Computed values

compound & symmetry & method & volume [Å³/atom] \\
\hline
P₄Te₃ & R-3m, rhombohedral & rev-vdW-DF2 & 22.6 \\